Computed values

[transition-state theory on rev-vdW-DF2 with r2SCAN+rVV10's prefactor] single Cu adatom on bare rutile TiO2(110) (remark: the same calculation in r2SCAN+rVV10 missed its lab check on barriers; depends on the slab's thickness): k_hop per path along the easiest direction (T = 25 °C) = 2200 s⁻¹, k_hop per path along the easiest direction (T = 100 °C) = 150000 s⁻¹, k_hop per path along the easiest direction (T = 250 °C) = 1.8e+07 s⁻¹, k_hop per path along the easiest direction (T = 400 °C) = 2.6e+08 s⁻¹
[transition-state theory on PBEsol with r2SCAN+rVV10's prefactor] a single Ag adatom on Ru(0001) (remark: the same calculation in r2SCAN+rVV10 missed its lab check on barriers; only a scale, as the barrier is under 3 kT): k_hop per path along the easiest direction (T = 25 °C) = 6.1e+10 s⁻¹, k_hop per path along the easiest direction (T = 100 °C) = 1.1e+11 s⁻¹, k_hop per path along the easiest direction (T = 250 °C) = 2.2e+11 s⁻¹, k_hop per path along the easiest direction (T = 400 °C) = 3.1e+11 s⁻¹
[transition-state theory on PBEsol with r2SCAN+rVV10's prefactor] isolated Ir adatom on Ir(111) with in-surface Ge at a concentration of 1/4 ML (remark: not checked against measurements; the adatom is metastable, as it's lower once it enters or rearranges the surface; the adatom is partly embedded, or the surface buckles under it; the added element's arrangement is assumed): k_hop per path along the easiest direction (T = 25 °C) = 12000 s⁻¹, k_hop per path along the easiest direction (T = 100 °C) = 610000 s⁻¹, k_hop per path along the easiest direction (T = 250 °C) = 5.5e+07 s⁻¹, k_hop per path along the easiest direction (T = 400 °C) = 6.6e+08 s⁻¹
[transition-state theory on rev-vdW-DF2 with r2SCAN+rVV10's prefactor] a single Ge adatom on bare TiN(100) (remark: the same calculation in r2SCAN+rVV10 missed its lab check on barriers): k_hop per path along the easiest direction (T = 25 °C) = 1.3 s⁻¹, k_hop per path along the easiest direction (T = 100 °C) = 370 s⁻¹, k_hop per path along the easiest direction (T = 250 °C) = 230000 s⁻¹, k_hop per path along the easiest direction (T = 400 °C) = 8e+06 s⁻¹
[transition-state theory on r2SCAN+rVV10 with RPBE's prefactor] single Cu adatom on the Co_0.75Ta_0.25 top layer of Co(0001) (remark: not checked against measurements; the added element's arrangement is assumed): k_hop per path along the easiest direction (T = 25 °C) = 9900 s⁻¹, k_hop per path along the easiest direction (T = 100 °C) = 460000 s⁻¹, k_hop per path along the easiest direction (T = 250 °C) = 3.7e+07 s⁻¹, k_hop per path along the easiest direction (T = 400 °C) = 4.1e+08 s⁻¹
[transition-state theory on r2SCAN+rVV10] Zn adatom on Zn(0001) (remark: this method missed its lab check on barriers; only a scale, as the barrier is under 3 kT): k_hop per path along the easiest direction (T = 25 °C) = 4.4e+11 s⁻¹, k_hop per path along the easiest direction (T = 100 °C) = 4.7e+11 s⁻¹, k_hop per path along the easiest direction (T = 250 °C) = 5.1e+11 s⁻¹, k_hop per path along the easiest direction (T = 400 °C) = 5.4e+11 s⁻¹
[transition-state theory on rev-vdW-DF2 with r2SCAN+rVV10's prefactor] Rh adatom on bare GaAs(110) (remark: the same calculation in r2SCAN+rVV10 missed its lab check on barriers; it lies within the top layers, so is no ordinary adatom): k_hop per path along the easiest direction (T = 25 °C) = 0.0053 s⁻¹, k_hop per path along the easiest direction (T = 100 °C) = 4.5 s⁻¹, k_hop per path along the easiest direction (T = 250 °C) = 10000 s⁻¹, k_hop per path along the easiest direction (T = 400 °C) = 710000 s⁻¹
[transition-state theory on RPBE with PBEsol's prefactor] a single Mo adatom on Ti(0001) under 1.5% of biaxial tension (remark: not checked against measurements; functionals disagree on its spin): k_hop per path along the easiest direction (T = 25 °C) = 3.3e+09 s⁻¹, k_hop per path along the easiest direction (T = 100 °C) = 1.2e+10 s⁻¹, k_hop per path along the easiest direction (T = 250 °C) = 5.1e+10 s⁻¹
[transition-state theory on RPBE with r2SCAN+rVV10's prefactor] one Ir adatom on the W(110) surface biaxially compressed by 1.5% (remark: not checked against measurements): k_hop per path along the easiest direction (T = 25 °C) = 0.0037 s⁻¹, k_hop per path along the easiest direction (T = 100 °C) = 3.0 s⁻¹, k_hop per path along the easiest direction (T = 250 °C) = 6400 s⁻¹, k_hop per path along the easiest direction (T = 400 °C) = 440000 s⁻¹
[transition-state theory on r2SCAN+rVV10] a single Mo adatom on Cu(100) with a quarter monolayer of Cl (remark: not checked against measurements; a lower route may have been missed; the added element's arrangement is assumed; the prefactor is assumed, and may be tenfold off): k_hop per path along the easiest direction (T = 25 °C) = 94 s⁻¹, k_hop per path along the easiest direction (T = 100 °C) = 18000 s⁻¹, k_hop per path along the easiest direction (T = 250 °C) = 7.4e+06 s⁻¹, k_hop per path along the easiest direction (T = 400 °C) = 2.3e+08 s⁻¹
[transition-state theory on r2SCAN+rVV10] Mo adatom on Rh(100) (remark: this method missed its lab check on barriers; the program warned about an electronic state): k_hop per path along the easiest direction (T = 25 °C) = 1.1e-09 s⁻¹, k_hop per path along the easiest direction (T = 100 °C) = 2.3e-05 s⁻¹, k_hop per path along the easiest direction (T = 250 °C) = 1.9 s⁻¹, k_hop per path along the easiest direction (T = 400 °C) = 1000 s⁻¹
[transition-state theory on r2SCAN+rVV10] Au adatom on Au(111) (remark: this method missed its lab check on barriers): k_hop per path along the easiest direction (T = 25 °C) = 8.7e+09 s⁻¹, k_hop per path along the easiest direction (T = 100 °C) = 2.4e+10 s⁻¹